Formula & Space group & Functional & Remark & Energy of formation [eV per atom] \\
\hline
LaZr$_2$CoIr & Cmcm & MACE-MPA-0 (machine-learned potential) & - & -0.45 \\
Zn$_2$HfO$_4$ & Cmmm & HSE06 & - & -2.34 \\
Li2HgI4 & P-42m & r²SCAN & doubtful: it includes the strain energy of another functional's geometry & -1.09 \\
ordered In$_{0.8}$Al$_{0.2}$As & Imm2 & SevenNet-l3i5 (machine-learned potential) & - & -0.29 \\
MgLa$_2$Al$_7$ & P$\bar{4}$m2 & PBEsol & - & -0.32 \\
V$_5$Ga & Cmmm & r2SCAN+rVV10 & - & -0.16 \\
ordered Cd$_{0.2}$Zn$_{0.8}$S$_{0.2}$Se$_{0.8}$ & R3m & PET-OMat-S (machine-learned potential) & - & -0.69 \\
SrCa$_2$NSb & P4/mmm & HSE06 & - & -1.09 \\
PdAs$_2$ & Pnnm & PET-MAD-S 1.6 (machine-learned potential) & - & -0.32 \\
ordered Mg$_{0.5}$Zn$_{0.5}$Ti & P4mm & r²SCAN & - & -0.08 \\
MgB2GeO6 & R-3 & RPA@r2SCAN & - & -2.53 \\
CuHg$_2$BSe$_4$ & I$\bar{4}$ & PBEsol & - & -0.15 \\
ordered Ba$_{0.5}$Sr$_{0.5}$Al$_2$ & Imm2 & PET-OMat-S (machine-learned potential) & - & -0.25 \\
ordered BeCd$_{0.5}$Zn$_{0.5}$S$_2$ & P3m1 & MACE-MPA-0 (machine-learned potential) & - & -0.79 \\
LiSr$_2$CuAs$_2$ & P$\bar{6}$m2 & HSE06 & doubtful: it includes the strain energy of another functional's geometry & -1.05 \\
Si$_2$ClF$_5$ & I4mm & HSE06 & - & -2.45 \\